Simulation summary

According to r2SCAN+rVV10, the reaction Cu(hfac)2 → Cu(hfac)* + hfac* (Cu(hfac)2 = bis(hexafluoroacetylacetonato)copper) on bare Cu(111) (1.48 nm² cell) (remark: not checked against measurements) has an E(adsorbed products) − E(separated reactants), with the surface annealed of -2.20 eV.

According to r2SCAN+rVV10, the reaction SiMe3Cl → SiMe3* + Cl* (SiMe3Cl = chlorotrimethylsilane) on bare Mo(110) (1.12 nm² cell) (remark: not checked against measurements) has an E(adsorbed products) − E(separated reactants), with the surface annealed of -2.64 eV.

At the r2SCAN+rVV10 level, the reaction HfCl4 → HfCl3* + Cl* on Ru(0001) slab carrying a complete H adlayer in the fcc hollows (simulation cell cross-section 1.01 nm²) (remark: not checked against measurements) shows an E(adsorbed products) − E(separated reactants), with the surface annealed of -0.26 eV.

According to RPBE//rev-vdW-DF2, the reaction cyclo[CH(SiCl3)CHCHCHCH]* → cyclo[CH(SiCl2)CHCHCHCH]* + Cl* on Si-terminated hexagonal MoSi2(10-11) (remark: not checked against measurements) has a reaction energy E_rxn, non-interacting separate adsorbates of -0.28 eV.

According to r2SCAN+rVV10, the reaction H2Se(g) → SeH* + H* (dissociative adsorption) at the two atoms of one dimer (bare Si and bare Si) on clean Si(001)-2×1 (2.36 nm² cell) (remark: not checked against measurements) has a reaction energy relative to the separated reactants of -2.76 eV.

At the rev-vdW-DF2//r2SCAN+rVV10 level, the reaction O-H* + MoCp2H2 → O-MoH2(C5H5)* + CpH (MoCp2H2 = bis(cyclopentadienyl)dihydridomolybdenum) at a full inhibitor layer of acetylacetone (enol) (bound by Hacac + OH* → C5H7O2* + H2O; 3.6 per nm²), less one molecule per cell, on amorphous Al2O3 film surface with an areal OH density of 7.2/nm² (simulation cell cross-section 1.11 nm²) (remark: not checked against measurements; one patch of a glass that a learned potential made; the slab has a lower form) shows a final-state energy with products adsorbed, relative to reactants at infinite separation of 2.06 eV.

At the rev-vdW-DF2 level, *Ti(NH3)Br3 → *Ti(NH3)Br2 + *Br on the N/Ti-terminated TiN(100) facet (remark: this method puts whole depositions too far uphill) shows a reaction energy E_rxn, non-interacting separate adsorbates of 0.72 eV.

At the HSE06-D3(BJ)//r2SCAN+rVV10 level, the reaction O-H* + HfCl4 → O-HfCl3* + HCl at a full inhibitor layer of HCOOH (bound by HCOOH + OH* → CHO2* + H2O; 6.7 per nm²), less one molecule per cell, on amorphous HfO2 with 6.7 OH per nm² (1.19 nm² cell) (remark: not checked against measurements; one patch of a glass that a learned potential made; other bonds change too) shows a reaction energy to the fully separated products, referenced to the separated reactants of -0.06 eV.

According to HSE06-D3(BJ)//r2SCAN+rVV10, the reaction SiHCl3 → SiHCl2* + Cl* (opening one of the surface's Si-O bonds) on dried amorphous SiO2 surface exposing strained Si sites (free OH density 1.4 nm⁻²) (simulation cell cross-section 1.45 nm²) (remark: not checked against measurements; one patch of a glass that a learned potential made; the slab has a lower form) has an E(adsorbed products) − E(separated reactants), with the surface annealed of -1.49 eV.

According to RPBE//rev-vdW-DF2, the elementary step Mo(N(CH3)2)_ad → Mo_ad + N(CH3)2_ad on silicon-terminated Mo3Si(110) (remark: this method puts whole depositions too far uphill) has a reaction energy E_rxn, non-interacting separate adsorbates of 0.52 eV.

According to RPBE//rev-vdW-DF2, the reaction NH2* + O* → NH* + OH* on Si-terminated NiSi2(111) (remark: not checked against measurements) has a reaction energy E_rxn, non-interacting separate adsorbates of 0.26 eV.

At the RPBE//rev-vdW-DF2 level, the reaction Hf(N(CH3)2)(NH)* → Hf(HN(CH3)2)N* on Hf/N-terminated HfN(100) (remark: this method puts whole depositions too far uphill; the program warned about an electronic state) shows a reaction energy E_rxn, non-interacting separate adsorbates of 0.94 eV.

According to r2SCAN+rVV10//rev-vdW-DF2, the reaction BC* → B* + C* on Ni/Si-terminated NiSi(111) (remark: not checked against measurements; the surface itself rearranges) has a reaction energy E_rxn, non-interacting separate adsorbates of -0.04 eV.

At the r2SCAN+rVV10//rev-vdW-DF2 level, W(CH3)3(CH)* dissociation into W(CH3)3* and CH* on W(110) (remark: this method puts whole depositions too far uphill) shows a reaction energy E_rxn, non-interacting separate adsorbates of -0.32 eV.

According to RPBE//rev-vdW-DF2, *CH3CH2CH3 → *CH3CH2CH2 + *H on the Al/Co-terminated CoAl(110) facet (remark: not checked against measurements) has a reaction energy E_rxn, non-interacting separate adsorbates of 0.09 eV.

According to HSE06-D3(BJ)//r2SCAN+rVV10 with a ωB97M-V cluster correction, the reaction H* + H* → H2(g) (recombinative desorption) at two bonded surface atoms (Ge-H and Sn-H) on H-terminated Ge(110) (periodic surface cell, 1.36 nm²) (remark: not checked against measurements; the surface rearranged as it relaxed) has a ΔE_rxn (separated products) of 1.14 eV, a ΔE_rxn (adsorbed products, before desorption) of 1.06 eV and an E_des of the gaseous product of 0.08 eV.

According to PBE0-D3(BJ) on r2SCAN+rVV10 geometries, the reaction Si-N + H2S → Si-SH + H-N of one molecule with one Si-N bond in amorphous Si3N4 network (typical-bond average, N = 3) (remark: the same calculation in r2SCAN+rVV10 missed its lab check on reaction energies; a learned potential made the glass; many such bonds gave no path; at some sites the attacked bond doesn't fully break) has a product-state energy with the free molecule plus empty glass as the zero of energy (negative = more stable) of 2.37 eV.

At the rev-vdW-DF2 level, the reaction NH2* + O* → NH* + OH* on Co(0001) (remark: not checked against measurements) shows a reaction energy E_rxn, non-interacting separate adsorbates of -0.16 eV.

According to rev-vdW-DF2, splitting of chemisorbed RuCl2(CO)2 into adsorbed RuCl(CO)2 and a chlorine adatom on Al-terminated RuAl(100) (remark: this method puts whole depositions too far uphill) has a reaction energy E_rxn, non-interacting separate adsorbates of -0.58 eV.

At the rev-vdW-DF2//r2SCAN+rVV10 level, the reaction MoO2Br2 → MoO2Br* + Br* on amorphous Ta2O5 with 4.7 OH per nm² (1.27 nm² cell) (remark: not checked against measurements; one patch of a glass that a learned potential made; other bonds change too; the slab has a lower form) shows an E(adsorbed products) − E(separated reactants), with the surface annealed of -1.80 eV.

According to optB88-vdW//rev-vdW-DF2, W–O bond cleavage in adsorbed WO, leaving W* and O*, on tetragonal WSi2(112) with Si termination (remark: this method puts whole depositions too far uphill; the surface itself rearranges) has a reaction energy E_rxn, non-interacting separate adsorbates of 0.88 eV.

At the RPBE//r2SCAN+rVV10 level, the reaction RuCp2 → Ru(C5H5)* + C5H5* (dissociative adsorption) on clean (110) surface of Ta (periodic surface cell, 1.23 nm²) (remark: not checked against measurements) shows a reaction energy relative to the separated reactants of -2.49 eV and a reaction energy relative to the separated reactants, product at the best site found of -2.66 eV.

At the RPBE//rev-vdW-DF2 level, IrHF5* dissociation to IrF5* + H* at the (111) surface of iridium (remark: this method puts whole depositions too far uphill) shows a reaction energy E_rxn, non-interacting separate adsorbates of -0.29 eV.

At the r2SCAN+rVV10//rev-vdW-DF2 level, Al(CH3CH(CH2)CH3)3Cl* decomposition to Al(CH3CH(CH2)CH3)3* + Cl* on the Al termination of Al3Ta(110) (remark: this method puts whole depositions too far uphill) shows a reaction energy E_rxn, non-interacting separate adsorbates of 0.09 eV.